PET-MAD-S 1.6 (machine-learned potential) predicts that Pb₂SeTe₄Zn₃ in Imm2 has a lowest Γ-point phonon frequency excluding acoustic modes (imaginary reported as negative) of -31.93 1/cm.

revPBE+D3(BJ) gives silver gold oxide (AgAuO) in P4/mmm (2.5 GPa) a lowest Γ-point phonon frequency excluding acoustic modes (imaginary reported as negative) of -25.42 1/cm.

SevenNet-l3i5 (machine-learned potential) gives bismuth ruthenium aluminum oxide (Bi₂RuAlO₆) in R3̄ a lowest Γ-point phonon frequency excluding acoustic modes (imaginary reported as negative) of 79.45 1/cm.

PBEsol predicts that C₂HfSi in P6₃mc (7.5 GPa) has a lowest Γ-point phonon frequency excluding acoustic modes (imaginary reported as negative) of 36.72 1/cm.